Simulation summary

We ran r²SCAN+rVV10 on tetragonal (P4mm) PbTiO₃(001) sandwiched between short-circuited Cu(001) electrodes (17 cation planes thick, ending in TiO2, fcc Cu strained to fit the film, abrupt single-domain model) (remark: not checked against measurements; the electrode is strained by up to 8.7%) and found that its out-of-plane strain at the film centre with respect to bulk constrained to the same in-plane lattice is -2.7 %.

We ran r²SCAN+rVV10 with HSE06 band edges on an interstitial molybdenum atom in cubic ordered Mg₀.₇₅Cd₀.₂₅Te (P4̄3m, no. 215) (an ordered alloy) (remark: a lower state may be missing; a further charge may be stable) and found that its highest stable charge state is 3 e and its lowest stable charge state q is 0.00 e.

We ran PBEsol on r²SCAN geometries on tantalum interstitial in amorphous TaN (relaxed from the largest voids, mean over sites) (remark: not checked against measurements; a learned potential made the glass; an estimate, as the glass settled further at some sites) and found that its heat of solution relative to bulk Ta is -0.05 eV.

We ran r2SCAN meta-GGA on an O atom (bonded to 3 In and 1 Zn; 3.45 Å from the defect) at an O vacancy holding one H (charge +1; as H on metal; the missing O was bonded to 2 In and 1 Ga; nearest metals In at 1.8 Å, In at 2.2 Å, Ga at 2.8 Å, In at 3.2 Å and In at 3.6 Å) in amorphous In-Ga-Zn oxide (In:Ga:Zn = 10:1:1) (remark: such values missed their lab check; a learned potential made the glass) and found that its C_Q (e²qQ/h) of ¹⁷O is -4.66 MHz and its asymmetry parameter of the nuclear quadrupole interaction is 0.21.

When gaseous B(OMe)3 (name: trimethoxyborane) is calculated with binary-encounter-Bethe (BEB) theory on G0W0 levels//ωB97X-D3(BJ) (remark: not checked against measurements), the Maxwell-averaged electron ionisation rate coefficient ⟨σv⟩ at Te = 2 eV is 1.9e-16 m³/s, the Maxwell-averaged electron ionisation rate coefficient ⟨σv⟩ at Te = 3 eV is 2e-15 m³/s, the Maxwell-averaged electron ionisation rate coefficient ⟨σv⟩ at Te = 5 eV is 1.6e-14 m³/s and the Maxwell-averaged electron ionisation rate coefficient ⟨σv⟩ at Te = 10 eV is 9.3e-14 m³/s.

We ran HSE06 hybrid DFT on missing N atom near the interface of a HfO₂ film on GaN(0001) (4.1 Å into the GaN from interface 1, the Ga face, (0001), of GaN against HfO2, at a site bonded to 4 Ga) (remark: one site in one model; this method missed its lab check) and found that its effective correlation energy U for defect charge q = +2 is -0.14 eV, its effective correlation energy U for defect charge q = +1 is 2.54 eV and its effective correlation energy U for defect charge q = 0 is 0.00 eV.

When a perovskite (BaZrO₃)_8 cell with Mg occupying 1 and W occupying 1 of the Zr positions (lowest arrangement found, stress-free, space group C2/m) is calculated with r²SCAN+rVV10 (remark: not checked against measurements; its symmetry isn't settled), the effective co-ordination number of zirconium is 5.9, the maximum atomic displacement of Zr relative to its ideal position is 0.00 Å, the average bond length at the W sites is 1.934 Å, the minimum bond length around W is 1.896 Å, the effective co-ordination number of tungsten is 6 and the maximum atomic displacement of W relative to its ideal position is 0.00 Å.

We ran rev-vdW-DF2 on an ordered monolayer of the alkene C13H27N (Si-H* + R-CH=CH2 → Si-CH2CH2R*, R = 11-aminoundecyl) on H/Si(111) (1 ML, on-top sites) (3.91 molecules per nm², 2 per cell) and found that its n(gauche) for the tail bonds is 0 per cell, its ⟨N_bonds⟩ (molecule–surface) is 1 per molecule and its bond length ⟨r(C_mol–Si_surf)⟩ is 1.92 Å.

When the reaction Rh(acac)(cod)* → Rh(cyclo[CCH2CH2CHCHCH2CH2CH])(acac)* + H* on Rh(100) (acac: acetylacetonate, cod: 1,5-cyclooctadiene) is calculated with r²SCAN+rVV10//rev-vdW-DF2 (remark: this method puts whole depositions too far uphill), the energy change of the surface reaction, each species adsorbed on its own is -0.77 eV.

When layered hexagonal (held flat) Al0.67Sc0.33N with Ca on 4.17% of the cation sites and Ti on 4.17% of the cation sites (stress-free, one quasi-random Al28Sc16Ti2Ca2N48 cell) is calculated with r²SCAN+rVV10, the ECN(Al) is 4.5, the d_mean(Al), bond length is 1.982 Å, the ECN(Sc) is 4.8, the d_mean(Sc), bond length is 2.117 Å, the ECN(Ti) is 4.8 and the d_mean(Ti), bond length is 2.008 Å.

We ran PBEsol at r²SCAN's lattice on a pair made of an interstitial hydrogen atom and a carbon atom occupying an oxygen lattice site in orthorhombic HfO₂ (Pca2₁, no. 29) (charge +1, at a 3-fold site of O, C1 symmetry) and found that its H–C bond length at the defect is 1.107 Å.

When one impact of a neutral 50 eV Ar atom on amorphous SiO₂ slab bearing 1.4 free OH groups per square nanometer (incident at 30° from the normal, on a line that passes 1.65 Å from O 0.6 Å below the top and 1.90 Å from Si 1.2 Å below the top, slab at 0 K) is calculated with r²SCAN molecular dynamics (remark: one trajectory, not a mean; a learned potential made the glass), the max. recoil KE of any H slab atom is 0.35 eV.

When the fluorine atom adsorbed on the (111) surface of molybdenum (1.9 F atoms/nm², most stable site) is calculated with BEEF-vdW on rescaled rev-vdW-DF2 geometries (remark: the same calculation in rev-vdW-DF2 missed its lab check on pure metals), the E_ads(F) with μ_F = E(HF, g) − ½ E(H₂, g), negative if exothermic is -1.53 eV.

When an O atom (bonded to 1 In, 1 Ga and 1 Zn; 2.79 Å from the defect) at an O vacancy with one H 2.1 Å away (charge -1; as H on metal; the missing O was bonded to 2 Ga and 1 Zn; the metals nearest to the vacant site are Ga at 1.4 Å, Ga at 1.4 Å, Zn at 2.1 Å, In at 3.1 Å and Zn at 3.1 Å) in amorphous In-Ga-Zn-O (In:Ga:Zn = 1:1:2) is calculated with r2SCAN meta-GGA (remark: such values missed their lab check; a learned potential made the glass; metals trap two of the electrons, and in HSE06 such forms are almost never as stable as charge +1), the C_Q (e²qQ/h) of ¹⁷O is 5.25 MHz and the asymmetry parameter of the nuclear quadrupole interaction is 0.18.

When the step SiH₂I₂* → SiH₂I* + I* on I-precovered NiSi(111) (Ni/Si termination, 5.2 I nm⁻²) (1.16 nm² cell) is calculated with harmonic transition-state theory on rev-vdW-DF2 (remark: this method missed its lab check on clean surfaces' barriers; it may split as it lands; the surface itself rearranges), the log10(k1/s⁻¹), forward step, T = 200 °C is -3.5, the log10(k1/s⁻¹), forward step, T = 300 °C is -0.7 and the log10(k1/s⁻¹), forward step, T = 400 °C is 1.2.

We ran harmonic transition-state theory on r²SCAN+rVV10//rev-vdW-DF2 on Al(Me-amd)(CH₃)* → Al(CH₃)* + Me-amd* on Al/Ru-terminated RuAl(110) (Me-amd: N,N'-dimethylacetamidinate) (remark: the same calculation in rev-vdW-DF2 missed its lab check on barriers; the slab's lower magnetic state isn't used) and found that its log10(k1/s⁻¹), forward step, T = 200 °C is 8.2, its log10(k1/s⁻¹), forward step, T = 300 °C is 8.6, its log10(k1/s⁻¹), forward step, T = 400 °C is 8.9 and its log10(k_rev/s⁻¹) at 300 °C, per site at unit coverages is 8.3.

When a P vacancy near the interface of Al2O3 on In-terminated InP(001) (8.0 Å into the InP from interface 1, the upper cation-terminated (001) face of InP against Al2O3, at a site bonded to 4 In) is calculated with HISS (remark: one site in one model; shallow levels aren't counted), the stable charge state at the VBM of InP is 1 e and the q (EF at InP CBM) is -1 e.

When Ni(iPr-dad)2 adsorbed on Ni(111) (iPr-dad: 1,4-diisopropyl-1,4-diazabutadiene) is calculated with RPBE//rev-vdW-DF2 (remark: the same calculation in rev-vdW-DF2 missed its lab check), the E_ads (negative if bound) is 1.14 eV.

We ran HSE06 hybrid DFT on near-interface V_O for SiO₂ on the polar c-plane faces of 4H-SiC (3.1 Å into the amorphous SiO2 from interface 1, the Si face, (0001), of 4H-SiC against SiO2, total charge 0, reaction: Si-Si + NH3 → Si-NH2 + H-Si) (remark: one path at one site in one model; the bonds that change differ from those named; an end point may not be fully relaxed; the reactants have a lower arrangement; not checked against measurements) and found that its Ea,fwd is 1.10 eV.

We ran RPBE on rescaled r²SCAN geometries on a freestanding 0.44-nm-thick (101̄0)-oriented thin film of trigonal Ta₂N (P3̄m1, no. 164) (5 atomic layers, both faces Ta-terminated and cut 0.89 Å above the next Ta layer, 300 K, current along [1-210]) (remark: not checked against measurements) and found that its Sharvin conductance per unit width with EF shifted by -0.2 eV is 8.58 G₀/nm, its Sharvin conductance per unit width with EF shifted by -0.1 eV is 7.95 G₀/nm, its Sharvin conductance per unit width with EF shifted by +0.1 eV is 6.17 G₀/nm and its Sharvin conductance per unit width with EF shifted by +0.2 eV is 5.31 G₀/nm.

We ran r²SCAN+rVV10 on a shorted metal/Al₀.₆₇Sc₀.₃₃N/metal structure ((0001)-oriented wurtzite film, Ru(0001) electrodes) (8 cation planes thick, ordered alloy with zigzag chains of the rarer cation, hcp Ru strained to fit the film, abrupt single-domain model, with 1 N added for each outermost cation at its top interface, polarized away from the top interface) (remark: the same calculation in HSE06 missed its lab check) and found that its EC − EF at the interface that the polarisation points away from is 2.48 eV, its n-type SBH (polarization into the interface) is 1.59 eV, its p-type Schottky barrier with polarisation pointing away from the interface is 0.62 eV and its p-type SBH (polarization into the interface) is 1.51 eV.

We ran r2SCAN meta-GGA on N on Si's site with added H near the SiO₂/Si(001) interface, model 2 (3.1 Å into the Si from interface 1) (remark: one site in one model; not checked against measurements) and found that its dissociation energy for release of a free H atom, defect charge q = 0 in both initial and final states is 3.14 eV, its E_bind (isolated H atom reference, EF = E_VBM(Si), > 0 if bound) is 3.14 eV, its H binding energy with respect to the isolated atom, Fermi energy at the centre of the Si band gap (positive if binding is favourable) is 3.14 eV and its dissociation energy to release a free H atom with the Fermi level at the CBM of Si (positive if bound) is 3.04 eV.

When a single F-for-O substitution in an amorphous oxide with cation composition In:Ga:Zn = 3:1:1 (at an O site originally bonded to Ga at 1.85 Å, Ga at 1.95 Å, In at 2.16 Å) is calculated with HSE06 hybrid DFT (remark: a learned potential made the glass; not checked against measurements; one site in one model), the Fermi level, counted upwards from the conduction band minimum, at which the ion takes two electrons and parts into a neutral O vacancy and a distant ion (charge +1) is 1.29 eV.

When Au at the coincidence interface of Cu(111) with cubic (3C) SiC(111) terminated by Si (one solute atom per 0.72 nm², matched at 13:9 surface cells, rotated by 13.9°, SiC strained by -1.4% and -1.4%) is calculated with RPBE (remark: the same calculation in r2SCAN missed its lab check; an idealized interface, with no sites tried inside the SiC; the conductor would break within itself first), the Δ(2γ_int) per solute atom in the Rice-Wang model, solute on the Cu fracture surface (negative = embrittling) is -0.12 eV.